Q: What does r2SCAN+rVV10 give for the band of the Si-O stretch of OH bonded to Si (mixed with the bend of OH bonded to Si; motion of the slab's own bonds; 8 modes per cell) at the reacting site before the step O-H* + HfBr4 → O-HfBr3* + HBr on low-cristobalite SiO₂(101) (single-silanol coverage: 4.9 nm⁻²) (A_cell = 1.6 nm²) (remark: not checked against measurements)?
A: The I_IR per cell (E ⊥ surface) is 620 km/mol.